First-principles data

Ag$_{2}$CuSbS$_{4}$ in I$\bar{4}$2m by LDA → electronic density of states near the Fermi level (within about 0.4 eV) 0.216 states/eV per atom
dinickel boride (Ni$_{2}$B) in I4/mcm, boron-site gallium, 1 in 8 by r2SCAN → electronic density of states near the Fermi level (within about 0.4 eV) 0.655 states/eV per atom
SnTiNb$_{2}$S$_{8}$, neutral sulfur-site vacancy (site 6 of 8) in a sheet, 36-atom cell by HISS → electronic density of states near the Fermi level (within about 0.4 eV) 0.140 states/eV per atom
TiMn$_{2}$Pt in P4/mmm, titanium-site molybdenum, 1 in 8 by TM → electronic density of states near the Fermi level (within about 0.4 eV) 1.073 states/eV per atom, spin polarization P close to the Fermi level 0.59 %, M$_{tot}$ per cell 2.421 Bohr magnetons, largest atomic spin magnetic moment 3.207 Bohr magnetons
Ge5Si2C in Pm by LDA → electronic density of states near the Fermi level (within about 0.4 eV) 0.127 states/eV per atom
PtPd$_{2}$Ge$_{4}$ in R$\bar{3}$m, platinum-site gold, 1 in 4 by HSE06 → electronic density of states near the Fermi level (within about 0.4 eV) 0.291 states/eV per atom
Co8Ga in I4/mmm, Zn substituting for Co (next to 11 Co and 1 Ga), 12.5% Zn by PBEsol → electronic density of states near the Fermi level (within about 0.4 eV) 1.088 states/eV per atom, spin polarization P close to the Fermi level -57.65 %, M$_{tot}$ per cell 9.787 Bohr magnetons, largest atomic spin magnetic moment 1.486 Bohr magnetons
Ba2CuO3 in Immm, Br substituting for O (next to 2 Cu), 1 in 15 by HSE06 (remark: doubtful: the cells may differ in a second way, such as a distortion that only some of them made, so their differences needn't come from the stated change) → electronic density of states near the Fermi level (within about 0.4 eV) 0.001 states/eV per atom